Computed values

Sc4Zn2SeS (C2/m), 2/2 superlattice by PET-MAD-S 1.6 (machine-learned potential) -> VRH shear modulus G 44.16 GPa, VRH Young's modulus 111.3 GPa, Poisson's ratio (Hill) 0.260, longitudinal wave speed cL in a polycrystal 5.478 km/s, transverse sound velocity vt of the polycrystalline aggregate 3.119 km/s, ΘD (elastic) 384.9 K
BaSrMg2Co2Ga4 (P4/mmm), 2/2 superlattice by HISS -> calculated energy gap 0.00 eV
Ti6AgAu (F4_132), 2/2 superlattice by r²SCAN -> formation enthalpy -0.19 eV per atom
In2AlGaN2As2 (Pc), 2/2 superlattice by r²SCAN -> ⟨dNN⟩ for Ga 1.959 Å, ⟨dNN⟩ for Al 1.865 Å
Fe2PtPdGe2 (P4mm) by rSCAN -> magnetic moment 0.68 Bohr magnetons per atom
Hf4C2TeSe (R3m), 1/1 superlattice by MACE-MPA-0 (machine-learned potential) -> elastic tensor component C44 95.30 GPa, Poisson's ratio (Hill) 0.267, longitudinal wave speed cL in a polycrystal 4.952 km/s, transverse sound velocity vt of the polycrystalline aggregate 2.793 km/s, ΘD (elastic) 362.7 K
NbS (P-6m2) by LDA -> formation enthalpy -1.23 eV per atom
Sr3Pb3N2Bi2 (P-6m2), 1 + 1 superlattice by LDA -> near-Fermi-level density of states (DOS, window half-width ≈ 0.4 eV) 0.186 states/eV per atom
Zr6FeSe2 (P-62m) by GGA-PBEsol -> atomic volume 18.7 Å3/atom
LaNiSiN (P4/nmm) by r2SCAN+rVV10 -> near-Fermi-level density of states (DOS, window half-width ≈ 0.4 eV) 0.431 states/eV per atom
A15 Cr3Rh by revTPSS -> near-Fermi-level density of states (DOS, window half-width ≈ 0.4 eV) 1.446 states/eV per atom
delafossite CuCoO2 by SCAN -> calculated energy gap 1.21 eV